| Formula | System | Method | Remark | Added area-specific resistance vs. the undoped boundary [fΩ m²] | Area-normalized resistance [fΩ m²] | Mean electron reflection probability [%] | Ballistic Landauer conductance per unit area [×10¹⁵ S/m²] |
|---|---|---|---|---|---|---|---|
| W at the Σ3 (111)[1-10] STGB in bcc Mo | substitutional at Mo site, 5.82 solute atoms/nm² | PBEsol + Landauer transport | the same calculation in r2SCAN missed its lab check on pure metals' clean boundaries; the solute hardly binds there; the solute's site lies off the boundary plane; may not be converged | 0.039 | 0.812 | 50.3 | 0.6202 |
| Co substituting for Al at the (211) twin boundary in θ-CuAl2 | segregant areal density 2.71 nm^-2 | PBEsol + Landauer transport | the same calculation in r2SCAN missed its lab check on pure metals' clean boundaries; may include another fault beside the boundary; what a magnetic solute adds depends strongly on the functional; the functionals differ on the solute's moment; may not be converged; its magnetic state is unsure | 0.443 | 1.31 | 56.4 | 0.4306 |
| Mo solute at the Σ7(0001) twist GB in hcp Ru | substitutional at Ru site, 0.75 solute atoms/nm² | PBEsol + Landauer transport | the same calculation in r2SCAN missed its lab check on pure metals' clean boundaries; may not be converged | 0.009 | 0.634 | 51.5 | 0.8124 |
| C54 TiSi2 (113) twin boundary with interstitial nitrogen | 2.79 solute atoms per nm², with a the shortest axis and c the longest | LAK + Landauer transport | the same calculation in r2SCAN missed its lab check on pure metals' clean boundaries; may not be converged | 0.3 | 1.96 | 54.1 | 0.2768 |
| Mn at the symmetric Σ9 (221)[1-10] tilt GB in Ir (fcc) | substitutional at Ir site, 4.51 solute atoms/nm² | r2SCAN + Landauer transport | this method missed its lab check on pure metals' clean boundaries; what a magnetic solute adds depends strongly on the functional; may not be converged | 0.227 | 0.861 | 62.7 | 0.7286 |
| Al-on-Ni substitutional defect at a CsCl-type NiAl Σ5 (310)[001] symmetric tilt CSL boundary | segregant areal density 1.29 nm^-2 | PBEsol + Landauer transport | the same calculation in r2SCAN missed its lab check on pure metals' clean boundaries; may not be converged | 0.066 | 0.622 | 38.5 | 0.6190 |
| tantalum impurity at the Σ5 (310)[001] symmetric tilt boundary in fcc rhodium | substitutional at Rh site, 1.09 solute atoms/nm² | PBEsol + Landauer transport | the same calculation in r2SCAN missed its lab check on pure metals' clean boundaries; may not be converged | 0.035 | 0.578 | 57.6 | 0.9968 |
| nitrogen interstitial at the Σ75 asymmetric grain boundary (3 -4 0)/(2 -11 10) in face-centered cubic copper, misorientation angle 52.2° | MLFF-screened site, rank 47 out of 90 counting from the most stable, areal solute concentration 1.04 atoms/nm² | LAK + Landauer transport | the same calculation in r2SCAN missed its lab check on pure metals' clean boundaries; may depend on the cell's size | 0.122 | 0.324 | 27.4 | 0.8467 |
| phosphorus on the Al sublattice at the Σ3 (112)[1-10] symmetric tilt grain boundary in RuAl with the CsCl structure | segregant areal density 2.29 nm^-2 | r2SCAN + Landauer transport | this method missed its lab check on pure metals' clean boundaries; the solute hardly binds there; the solute's site lies off the boundary plane; may not be converged | 0.060 | 0.716 | 49.5 | 0.6912 |
| P at the Σ3 (111)[1-10] symmetric tilt grain boundary in bcc W | interstitial, 1.44 solute atoms per nm² | LAK + Landauer transport | the same calculation in r2SCAN missed its lab check on pure metals' clean boundaries; the functionals differ widely on the added resistance; may not be converged | 0 | 1.68 | 55.3 | 0.3295 |
| S substituting for Si at the Σ3 (112)[1-10] symmetric tilt grain boundary in fluorite CoSi2 | segregant areal density 0.96 nm^-2 | PBEsol + Landauer transport | the same calculation in r2SCAN missed its lab check on pure metals' clean boundaries; may not be converged | -0.24 | 1.37 | 52.8 | 0.3859 |
| Cu at the symmetric Σ9 (221)[1-10] tilt GB in Al (fcc) | interstitially segregated, 1.04 solute atoms per square nanometre | LAK + Landauer transport | the same calculation in r2SCAN missed its lab check on pure metals' clean boundaries; may not be converged | 0.016 | 0.410 | 35.7 | 0.8699 |
| Ag replacing Ni at a (110) twin boundary in NiSi (MnP-type) | segregant areal density 2.94 nm^-2 | r2SCAN + Landauer transport | this method missed its lab check on pure metals' clean boundaries; may not be converged | 0.020 | 1.20 | 42.0 | 0.3511 |